Computed values

[r2SCAN+rVV10] ZrO2:Ti (Pca2₁, Ti on 12.5% of cation sites), (001) thin film under -2% biaxial strain, one quasirandom Zr28Ti4O64 supercell: CN_eff(Ti) = 6.3, mean bond length of titanium atoms = 2.018 Å, CN_eff(Zr) = 6.8, mean bond length of zirconium atoms = 2.127 Å, CN_eff(O) = 3.4, mean bond length of oxygen atoms = 2.108 Å
[r2SCAN+rVV10] Al-doped rutile TiO2 with 2 Al replacing Ti and 1 O vacancy per 16 formula units, lowest-energy arrangement considered, +2% biaxial epitaxial strain, (001) film, space group Cm, No. 8 (remark: not checked against measurements; the rutile cell can't hold a distortion that may lower it): CN_eff(Ti) = 5.5, maximum atomic displacement of Ti relative to its ideal position = 0.40 Å, maximum atomic displacement of O relative to its ideal position = 0.16 Å
[r2SCAN+rVV10] coherent periodic TiO2/SiO2 multilayer in the anatase structure with (100)-oriented layers, 1 cation layers alternating with 1, no applied stress, P21/m space group (remark: not checked against measurements): CN_eff(Ti) = 5.7, maximum atomic displacement of Ti relative to its ideal position = 0.28 Å, maximum atomic displacement of O relative to its ideal position = 0.52 Å
[r2SCAN+rVV10] anatase cell of 12 TiO2 units in which bismuth replaces 2 of the titanium atoms and 1 oxygen atom is missing, most stable configuration found, fully relaxed cell, P1 symmetry (remark: not checked against measurements; the anatase cell is partly reconstructed): CN_eff(Ti) = 5.1, maximum atomic displacement of Ti relative to its ideal position = 0.88 Å, maximum atomic displacement of O relative to its ideal position = 1.09 Å
[r2SCAN+rVV10] Hf0.5Zr0.5O2:Gd,Ti (P21/c monoclinic), Gd on 12.5% and Ti on 6.25% of cation sites, compensating vacancies on 3.12% of O sites, fully relaxed, single Hf13Zr13Gd4Ti2O62 SQS: CN_eff(Ti) = 5.3, mean bond length of titanium atoms = 1.955 Å, CN_eff(O) = 3.3, mean bond length of oxygen atoms = 2.126 Å
[r2SCAN+rVV10] BaTiO3 (perovskite), (111) film coherently strained by +2% in plane, Cm space group (remark: not checked against measurements): CN_eff(Ti) = 4.6, maximum atomic displacement of Ti relative to its ideal position = 0.24 Å, maximum atomic displacement of O relative to its ideal position = 0.04 Å
[r2SCAN+rVV10] antipolar orthorhombic (Pbca) ZrO2 with Ti on 6.25% of the cation sites, stress-free, one quasi-random Zr30Ti2O64 cell: CN_eff(Ti) = 6.4, mean bond length of titanium atoms = 2.044 Å, CN_eff(Zr) = 6.8, mean bond length of zirconium atoms = 2.147 Å, CN_eff(O) = 3.4, mean bond length of oxygen atoms = 2.136 Å
[r2SCAN+rVV10] Sc-doped rutile TiO2 with 2 Sc replacing Ti and 1 O vacancy per 12 formula units, min-energy config. found, stress = 0, SG Pm (remark: not checked against measurements; the rutile cell can't hold a distortion that may lower it): CN_eff(Ti) = 5.4, maximum atomic displacement of Ti relative to its ideal position = 0.37 Å, maximum atomic displacement of O relative to its ideal position = 0.19 Å
[r2SCAN+rVV10] Ti:HfO2 in the antipolar Pbca phase, 9.38 cation% Ti, fully relaxed, single Hf29Ti3O64 SQS: CN_eff(Ti) = 6.5, mean bond length of titanium atoms = 2.043 Å, CN_eff(Hf) = 6.9, mean bond length of hafnium atoms = 2.130 Å, CN_eff(O) = 3.4, mean bond length of oxygen atoms = 2.118 Å
[r2SCAN+rVV10] monoclinic ZrO2, space group P21/c, with Ti substituted on 6.25% of the cation sublattice, -1% biaxial strain relative to the polar phase's (111) plane, lowest-energy orientation for this phase, one Zr30Ti2O64 SQS cell (remark: the monoclinic phase is strongly distorted): CN_eff(Ti) = 5.2, mean bond length of titanium atoms = 1.956 Å, CN_eff(Zr) = 6.3, mean bond length of zirconium atoms = 2.125 Å, CN_eff(O) = 3.2, mean bond length of oxygen atoms = 2.115 Å
[r2SCAN+rVV10] SrTiO3 (perovskite), (110) film at -1% biaxial strain, space group Imm2 (remark: not checked against measurements): CN_eff(Ti) = 6, maximum atomic displacement of Ti relative to its ideal position = 0.03 Å, maximum atomic displacement of O relative to its ideal position = 0.17 Å
[r2SCAN+rVV10] Ga-doped rutile TiO2 with 2 Ga replacing Ti and 1 O vacancy per 8 formula units, most stable configuration found, (110)-oriented film pseudomorphic on SnO2, P1 symmetry (remark: not checked against measurements; for one orientation of the dopants): CN_eff(Ti) = 4.8, maximum atomic displacement of Ti relative to its ideal position = 0.41 Å, maximum atomic displacement of O relative to its ideal position = 0.40 Å
[r2SCAN+rVV10] antipolar orthorhombic (Pbca) Hf0.5Zr0.5O2 with La on 12.5% of the cation sites, Ti on 6.25% of the cation sites and compensating vacancies on 3.12% of the O sites, stress-free, one quasi-random Hf13Zr13La4Ti2O62 cell: CN_eff(Ti) = 4.8, mean bond length of titanium atoms = 1.938 Å, CN_eff(O) = 3.2, mean bond length of oxygen atoms = 2.128 Å
[r2SCAN+rVV10] Ruddlesden-Popper Sr4Ti3O10 with Ti-site Sn substitution (x = 1/2 per formula unit), fully relaxed, space group C2/m (remark: not checked against measurements): CN_eff(Ti) = 6, maximum atomic displacement of Ti relative to its ideal position = 0.09 Å, avg. bond distance for Sn = 2.035 Å, shortest bond distance involving tin = 2.033 Å, CN_eff(Sn) = 6, maximum atomic displacement of Sn relative to its ideal position = 0.00 Å
[r2SCAN+rVV10] Ti:HfO2 in the antipolar Pbca phase, 6.25 cation% Ti, +3% biaxial strain relative to the polar phase's (111) plane, lowest-energy orientation for this phase, one Hf30Ti2O64 SQS cell: CN_eff(Ti) = 5.9, mean bond length of titanium atoms = 2.045 Å, CN_eff(Hf) = 6.8, mean bond length of hafnium atoms = 2.152 Å, CN_eff(O) = 3.4, mean bond length of oxygen atoms = 2.143 Å
[r2SCAN+rVV10] anatase TiO2 with 3 Zr for Ti in 8 formula units, one quasi-random cell, stress-free, space group P2 (remark: not checked against measurements): CN_eff(Ti) = 5.8, maximum atomic displacement of Ti relative to its ideal position = 0.09 Å, maximum atomic displacement of O relative to its ideal position = 0.14 Å
[r2SCAN+rVV10] perovskite SrTiO3, (111) film clamped to the lattice of SrIrO3, space group Cc (remark: not checked against measurements): CN_eff(Ti) = 5.8, maximum atomic displacement of Ti relative to its ideal position = 0.10 Å, maximum atomic displacement of O relative to its ideal position = 0.13 Å
[r2SCAN+rVV10] SrTiO3 (perovskite), (110) film clamped to the lattice of SrVO3, space group Imm2 (remark: not checked against measurements): CN_eff(Ti) = 6, maximum atomic displacement of Ti relative to its ideal position = 0.02 Å, maximum atomic displacement of O relative to its ideal position = 0.21 Å
[r2SCAN+rVV10] Al-doped rutile TiO2 with 2 Al replacing Ti and 1 O vacancy per 16 formula units, lowest arrangement found, (110) film strained 50% of the way to the lattice of RuO2, space group Cm (remark: not checked against measurements; the rutile cell can't hold a distortion that may lower it; for one orientation of the dopants): CN_eff(Ti) = 5.5, maximum atomic displacement of Ti relative to its ideal position = 0.42 Å, maximum atomic displacement of O relative to its ideal position = 0.19 Å
[r2SCAN+rVV10] Hf0.5Zr0.5O2:Gd,Ti (P21/c monoclinic), Gd on 6.25% and Ti on 3.12% of cation sites, compensating vacancies on 1.56% of O sites, fully relaxed, single Zr15Hf14Gd2TiO63 SQS: CN_eff(Ti) = 5.3, mean bond length of titanium atoms = 1.966 Å, CN_eff(O) = 3.4, mean bond length of oxygen atoms = 2.133 Å
[r2SCAN+rVV10] monoclinic ZrO2, space group P21/c, with Ti substituted on 3.12% of the cation sublattice, fully relaxed, single Zr31TiO64 SQS: CN_eff(Ti) = 5.8, mean bond length of titanium atoms = 2.015 Å, CN_eff(Zr) = 6.7, mean bond length of zirconium atoms = 2.141 Å, CN_eff(O) = 3.4, mean bond length of oxygen atoms = 2.137 Å
[r2SCAN+rVV10] RP-phase Sr2TiO4, (001)-oriented film under +2% biaxial strain, space group I4/mmm (remark: not checked against measurements): CN_eff(Ti) = 6, maximum atomic displacement of Ti relative to its ideal position = 0.00 Å, maximum atomic displacement of O relative to its ideal position = 0.04 Å
[r2SCAN+rVV10] Hf0.5Zr0.5O2:Ti (Pca2₁, Ti on 6.25% of cation sites), 0% biaxial strain relative to the polar phase's (001) plane, lowest-energy orientation for this phase, one Hf15Zr15Ti2O64 SQS cell: CN_eff(Ti) = 5.9, mean bond length of titanium atoms = 2.015 Å, CN_eff(Hf) = 6.8, mean bond length of hafnium atoms = 2.130 Å, CN_eff(Zr) = 6.7, mean bond length of zirconium atoms = 2.143 Å
[r2SCAN+rVV10] rutile TiO2 codoped with 2 La_Ti and 1 W_Ti per 8 f.u., most stable configuration found, fully relaxed cell, P1 symmetry (remark: not checked against measurements; the rutile cell is partly reconstructed): CN_eff(Ti) = 4.6, maximum atomic displacement of Ti relative to its ideal position = 0.77 Å, avg. bond distance for W = 1.901 Å, shortest bond distance involving tungsten = 1.782 Å, CN_eff(W) = 5.6, maximum atomic displacement of W relative to its ideal position = 0.18 Å